Formula	Symmetry	Method	Remark	ΔE_mix vs. P-6m2 ZrRhGa and P-6m2 ZrRhIn [meV atom⁻¹]
Zr4Rh4InGa3	Imm2	hybrid DFT (HSE06)	doubtful: it includes the strain energy of another functional's geometry	5.709